Calculated properties

Q: What does r2SCAN give for SrLaNbO$_5$ (P2$_1$/c) (spin-paired calculation)?
A: The ΔH$_f$ is -3.3 eV/atom.

Q: What does r2SCAN give for RuTaO$_5$ (Pbam)?
A: The maximum local moment m$_{max}$ is 1.15 μ_B, the saturation magnetisation μ_0M_s is 0.00 T and the energy advantage of parallel spin alignment over the best alternative arrangement is -77 meV per magnetic atom.

Task: estimate the r2SCAN result for TaMo$_2$C$_2$ (Cmcm).
Answer: ΔH$_f$ -0.3 eV/atom

Task: estimate the r2SCAN+rVV10 result for VSnAs$_2$ (C2/m).
Answer: ΔH$_f$ -0.3 eV/atom

Task: estimate the r2SCAN+rVV10 result for Rh$_2$SbTe$_6$ (Pm).
Answer: ΔH$_f$ -0.3 eV/atom

Task: estimate the G0W0 from HSE06 with spin-orbit coupling result for Ba$_2$Ge (Pnma).
Answer: signed inversion gap at the G0W0 level (negative when bands are inverted) 0.47 eV, class margin from G₀W₀ quasiparticle energies 0.47 eV and lasting inversion energy E$_{inv}$ at the G_0W_0 level 0.47 eV

Q: What does r2SCAN+U give for Mg3VO4 (R-3m) (remark: or more)?
A: The effective hole mass m$_h$* along the direction of largest mass is 50 m_0.

Q: What does r2SCAN+U give for Li$_2$CuVO$_4$ (Pc)?
A: The shear modulus G is 32 GPa and the E-modulus is 85 GPa.

Task: estimate the r2SCAN result for NbV2Mn6 (I4/mmm).
Answer: shear modulus G 66 GPa and E-modulus 163 GPa

Q: What does r2SCAN give for Cs$_4$Mg$_3$F$_{10}$ (Cmce)?
A: The net spin moment is 0.0 Bohr magnetons per atom.

Task: estimate the r2SCAN+rVV10 result for MgTe (P6$_4$22).
Answer: ΔH$_f$ -0.9 eV/atom
When MgTe (wurtzite, P63mc) is measured, the formation enthalpy is -209.2 kJ/mol (298 K).

Q: What does r2SCAN+U give for Li3MnO4 (P-43m)?
A: The shear modulus G is 39 GPa and the E-modulus is 99 GPa.